Computed values

| compound | case | method | remark | result |
|---|---|---|---|---|
| polar orthorhombic (Pca2_1) HfO2, Gd on 6.25% of cation sites, Ce on 3.12% of cation sites, compensating O vacancies on 1.56% of O sites | no applied stress, random alloy modelled by one Hf29Gd2CeO63 SQS, single-domain, axis convention: 1 the longest axis, 3 parallel to P on the fluorite-referenced branch | r²SCAN+rVV10 | not checked against measurements | e33 -1.36 C m⁻²; e31 -1.31 C m⁻²; e32 -1.44 C m⁻²; e15 -0.15 C m⁻²; e24 0.61 C m⁻² |
| B-doped wurtzite Al0.67Sc0.33N with B on 4.17% of cation sites | stress-free, Al30Sc16B2N48 SQS supercell, one configuration, monodomain | r²SCAN+rVV10 | not checked against measurements | e33 2.83 C m⁻²; e31 -0.77 C m⁻²; e15 -0.23 C m⁻²; effective e31 of a clamped film -2.60 C m⁻² |
| polar orthorhombic (Pca21) ZrO2 with In on 6.25% of the cation sites and Ta on 6.25% of the cation sites | stress-free, one quasi-random Zr28In2Ta2O64 cell, single domain, axis 1 the long one and 3 along the polarization as counted from fluorite | DFT-LDA | not checked against measurements | e33 -1.77 C m⁻²; e31 -1.48 C m⁻²; e32 -1.66 C m⁻²; e15 -0.19 C m⁻²; e24 0.76 C m⁻² |
| polar orthorhombic (Pca21) ZrO2 with Y on 6.25% of the cation sites and Nb on 6.25% of the cation sites | no applied stress, random alloy modelled by one Zr28Y2Nb2O64 SQS, single-domain, axis convention: 1 the longest axis, 3 parallel to P on the fluorite-referenced branch | hybrid DFT (HSE06) | not checked against measurements | e33 -1.50 C m⁻²; e31 -2.31 C m⁻²; e32 -1.90 C m⁻²; e15 -0.36 C m⁻²; e24 0.70 C m⁻² |
| Y-doped wurtzite AlN with Y on 16.7% of cation sites | film orientation (0001), -2% biaxial strain, single quasi-random Al40Y8N48 supercell, mono-domain | DFT-LDA | not checked against measurements | e33 1.51 C m⁻²; e31 -0.87 C m⁻²; e15 -0.61 C m⁻²; effective e31 of a clamped film -1.49 C m⁻² |
| polar Pca2₁ phase of ZrO2 with 6.25 cat.% Ce | coherently strained (001) film, +2% biaxial, disorder represented by one Zr30Ce2O64 quasirandom cell, single ferroelectric domain, 1-axis long, 3-axis parallel to the fluorite-referenced polarization | DFT (r2SCAN) | not checked against measurements | e33 -2.23 C m⁻²; e31 -3.42 C m⁻²; e32 -2.29 C m⁻²; e15 -0.59 C m⁻²; e24 0.53 C m⁻² |
| wurtzite Al0.67Sc0.33N with Ca on 4.17% of the cation sites and Ti on 4.17% of the cation sites | stress-free, one quasi-random Al28Sc16Ti2Ca2N48 cell, single domain | DFT-LDA | not checked against measurements | e33 2.98 C m⁻²; e31 -0.77 C m⁻²; e15 -0.26 C m⁻²; effective e31 of a clamped film -3.28 C m⁻² |
| Zr-doped wurtzite AlN with Zr on 18.8% of cation sites and charge-compensating vacancies on 6.25% of cation sites | stress-free, Al36Zr9N48 SQS supercell, one configuration, monodomain | r²SCAN+rVV10 | not checked against measurements | e33 1.92 C m⁻²; e31 -0.53 C m⁻²; e15 -0.30 C m⁻²; effective e31 of a clamped film -1.38 C m⁻² |
| B-doped wurtzite AlN with B on 12.5% of cation sites | stress-free, Al42B6N48 SQS supercell, one configuration, monodomain | hybrid DFT (HSE06) | not checked against measurements | e33 1.36 C m⁻²; e31 -0.52 C m⁻²; e15 -0.21 C m⁻²; effective e31 of a clamped film -0.91 C m⁻² |
| (Mg, Hf)-codoped w-AlN with Mg on 8.33% and Hf on 8.33% of cation sites | stress-free, Al40Mg4Hf4N48 SQS supercell, one configuration, monodomain | DFT (r2SCAN) | not checked against measurements | e33 1.85 C m⁻²; e31 -0.64 C m⁻²; e15 -0.29 C m⁻²; effective e31 of a clamped film -1.33 C m⁻² |
| HfO2:Mg (Pca2₁, 3.12% cation-site substitution, 1.56% of O sites vacant for charge balance) | coherently strained (111) film, -3% biaxial, disorder represented by one Hf31MgO63 quasirandom cell, single ferroelectric domain, 1-axis long, 3-axis parallel to the fluorite-referenced polarization | DFT-LDA | not checked against measurements | e33 -2.12 C m⁻²; e31 -0.82 C m⁻²; e32 -1.56 C m⁻²; e15 -0.07 C m⁻²; e24 0.76 C m⁻² |
| wurtzite ZnO with Be on 8.33% of the cation sites | stress-free, one quasi-random Zn44Be4O48 cell, single domain | DFT (r2SCAN) | not checked against measurements | e33 1.22 C m⁻²; e31 -0.62 C m⁻²; e15 -0.48 C m⁻²; effective e31 of a clamped film -1.21 C m⁻² |
| polar orthorhombic (Pca21) Hf0.5Zr0.5O2 with Gd on 12.5% of the cation sites, Ce on 6.25% of the cation sites and compensating vacancies on 3.12% of the O sites | stress-free, one quasi-random Hf13Zr13Gd4Ce2O62 cell, single domain, axis 1 the long one and 3 along the polarization as counted from fluorite | r²SCAN+rVV10 | not checked against measurements; the polar phase is strongly distorted; a more distorted form of the stress-free polar phase is lower; functionals disagree widely | e33 -1.20 C m⁻² |
| wurtzite AlN | (0001) film at -2% biaxial strain, single domain | r²SCAN+rVV10 | not checked against measurements | e33 1.18 C m⁻²; e31 -0.71 C m⁻²; e15 -0.46 C m⁻²; effective e31 of a clamped film -1.01 C m⁻² |
| polar orthorhombic (Pca21) Hf0.5Zr0.5O2 with Ca on 6.25% of the cation sites and compensating vacancies on 3.12% of the O sites | stress-free, one quasi-random Hf15Zr15Ca2O62 cell, single domain, axis 1 the long one and 3 along the polarization as counted from fluorite | DFT (r2SCAN) | not checked against measurements | e33 -1.02 C m⁻²; e31 -1.16 C m⁻²; e32 -1.53 C m⁻²; e15 -0.20 C m⁻²; e24 0.59 C m⁻² |
| polar orthorhombic (Pca21) Hf0.5Zr0.5O2 with Ga on 6.25% of the cation sites and compensating vacancies on 1.56% of the O sites | (111) film at +1% biaxial strain, one quasi-random Hf15Zr15Ga2O63 cell, single domain, axis 1 the long one and 3 along the polarization as counted from fluorite | r²SCAN+rVV10 | not checked against measurements | e33 -1.22 C m⁻²; e31 -1.90 C m⁻²; e32 -1.62 C m⁻²; e15 -0.30 C m⁻²; e24 0.84 C m⁻² |
| polar orthorhombic (Pca21) Hf0.5Zr0.5O2 with Ce on 6.25% of the cation sites | (001) film at -2% biaxial strain, one quasi-random Hf15Zr15Ce2O64 cell, single domain, axis 1 the long one and 3 along the polarization as counted from fluorite | r²SCAN+rVV10 | not checked against measurements | e33 -0.99 C m⁻²; e31 -0.85 C m⁻²; e32 -1.71 C m⁻²; e15 -0.01 C m⁻²; e24 0.82 C m⁻² |
| Lu-doped wurtzite Al0.67Sc0.33N with Lu on 4.17% of cation sites | stress-free, Al30Sc16Lu2N48 SQS supercell, one configuration, monodomain | DFT (r2SCAN) | not checked against measurements | e33 2.51 C m⁻²; e31 -0.72 C m⁻²; e15 -0.22 C m⁻²; effective e31 of a clamped film -2.38 C m⁻² |
| HfO2:Pr (Pca2₁, 12.5% cation-site substitution, 3.12% of O sites vacant for charge balance) | no applied stress, random alloy modelled by one Hf28Pr4O62 SQS, single-domain, axis convention: 1 the longest axis, 3 parallel to P on the fluorite-referenced branch | DFT-LDA | not checked against measurements; the polar phase is strongly distorted | e33 -0.36 C m⁻²; e31 0.06 C m⁻²; e32 -0.44 C m⁻²; e15 0.31 C m⁻²; e24 0.72 C m⁻² |
| polar Pca2₁ phase of ZrO2 with 6.25 cat.% Te | no applied stress, random alloy modelled by one Zr30Te2O64 SQS, single-domain, axis convention: 1 the longest axis, 3 parallel to P on the fluorite-referenced branch | DFT-LDA | not checked against measurements | e33 -1.38 C m⁻²; e31 -1.25 C m⁻²; e32 -1.45 C m⁻²; e15 -0.21 C m⁻²; e24 0.71 C m⁻² |
| wurtzite ZnO with Be on 50% of the cation sites | stress-free, one quasi-random Zn24Be24O48 cell, single domain | r²SCAN+rVV10 | not checked against measurements; functionals disagree widely | e33 0.70 C m⁻² |
| Ge-doped wurtzite AlN with Ge on 12.5% of cation sites and charge-compensating vacancies on 4.17% of cation sites | stress-free, Al40Ge6N48 SQS supercell, one configuration, monodomain | r²SCAN+rVV10 | not checked against measurements | e33 1.46 C m⁻²; e31 -0.55 C m⁻²; e15 -0.32 C m⁻²; effective e31 of a clamped film -0.95 C m⁻² |
| Mg-doped wurtzite ZnO with Mg on 50% of cation sites | film orientation (0001), -3% biaxial strain, single quasi-random Zn24Mg24O48 supercell, mono-domain | DFT (PBEsol) | not checked against measurements | e33 1.03 C m⁻²; e31 -0.75 C m⁻²; e15 -0.60 C m⁻²; effective e31 of a clamped film -1.20 C m⁻² |
| HfO2:Ba (Pca2₁, 3.12% cation-site substitution, 1.56% of O sites vacant for charge balance) | coherently strained (001) film, -2% biaxial, disorder represented by one Hf31BaO63 quasirandom cell, single ferroelectric domain, 1-axis long, 3-axis parallel to the fluorite-referenced polarization | r²SCAN+rVV10 | not checked against measurements | e33 -0.89 C m⁻²; e31 -0.92 C m⁻²; e32 -1.63 C m⁻²; e15 -0.06 C m⁻²; e24 0.68 C m⁻² |